Simulation summary

Compound  System  Theory  Remark  Result
heavily nitrogen-doped 3C-SiC (F-43m, doping concentration 3.0×10²¹ cm⁻³, 6.25% Si-site substitution)  neutral dopants in a periodic supercell, lattice constants fixed at the undoped r2SCAN values, 3m site symmetry, without SOC  r2SCAN meta-GGA  not checked against measurements; the valence band edge is ill-defined  calculated mean energy of the majority-spin impurity band in the gap (above the valence band edge) 1.05 eV; calculated bottom of the majority-spin impurity band in the gap (above the valence band edge) 0.67 eV; calculated top of the majority-spin impurity band in the gap (above the valence band edge) 1.30 eV; filling of the majority-spin impurity band in the gap 100 %; share on N of the majority-spin impurity band in the gap 36 %; share on N's neighbors of the majority-spin impurity band in the gap 32 %
2H-MoSe2 (P63/mmc) with Cl on 6.25% of the Se sites (2.0×10²¹ cm⁻³)  bulk layered crystal, periodic array of neutral dopants, at the undoped r2SCAN+rVV10 lattice, no spin-orbit coupling  TASK on r2SCAN+rVV10 geometries  not checked against measurements; its carriers are neither clearly free nor bound  calculated mean energy of the majority-spin impurity band in the gap (above the valence band edge) 0.97 eV; calculated bottom of the majority-spin impurity band in the gap (above the valence band edge) 0.64 eV; calculated top of the majority-spin impurity band in the gap (above the valence band edge) 1.36 eV; filling of the majority-spin impurity band in the gap 87 %; share on Cl of the majority-spin impurity band in the gap 7 %; share on Cl's neighbors of the majority-spin impurity band in the gap 81 %
N-doped 3C-SiC (F-43m, 7.6×10²⁰ cm⁻³, 1.56% of Si sites substituted)  neutral dopants in a periodic supercell, lattice constants fixed at the undoped r2SCAN values, 3m site symmetry, without SOC  r2SCAN meta-GGA  not checked against measurements  calculated mean energy of the majority-spin impurity band in the gap (above the valence band edge) 1.00 eV; calculated bottom of the majority-spin impurity band in the gap (above the valence band edge) 0.81 eV; calculated top of the majority-spin impurity band in the gap (above the valence band edge) 1.08 eV; filling of the majority-spin impurity band in the gap 100 %; share on N of the majority-spin impurity band in the gap 36 %; share on N's neighbors of the majority-spin impurity band in the gap 31 %